bare TiN(100), reaction Y(MeCp)3 → C18H20Y* + H* (by C-H scission, on the surface's metal atoms; Y(MeCp)3 = tris(methylcyclopentadienyl)yttrium) at a full inhibitor layer of aniline (bound by aniline → C6H6N* + ½ H2; 4.5 per nm²), 1.78 nm² cell by optB88-vdW//r²SCAN+rVV10 (remark: not checked against measurements; a higher saddle may lie on the way; from a constrained structure, not a true saddle) => E_TS − E(separated reactants) 2.59 eV, activation energy from the adsorbed state 3.35 eV, transition-state destabilization by the inhibitor (positive if raised), inhibited minus uninhibited surface at their respective best sites 2.65 eV
bare cubic TaN(100), distorted, reaction Ru(EtCp)(dmpd) → C14H19Ru* + H* (by C-H scission, with the H going to the surface's N; Ru(EtCp)(dmpd) = (2,4-dimethylpentadienyl)(ethylcyclopentadienyl)ruthenium), A = 1.54 nm², P = 10 Pa by transition-state theory on optB88-vdW//r²SCAN+rVV10 (remark: r2SCAN+rVV10 missed its lab check on sticking probabilities; a higher saddle may lie on the way; a structure isn't fully relaxed; crowded by its periodic images; its electronic state is in doubt; the adsorbed molecule has a nearly broken bond; the ideal slab's distortion is peculiar to this cell; the product can fall back, so it assumes a further step that takes 1 s; with estimated vibrations) => lg(r_net / s⁻¹) per site, competing pathways excluded, T = 150 °C -10.8, lg(r_net / s⁻¹) per site, competing pathways excluded, T = 250 °C -8.5, lg(r_net / s⁻¹) per site, competing pathways excluded, T = 350 °C -6.9, lg(r_net / s⁻¹) per site, competing pathways excluded, T = 450 °C -5.7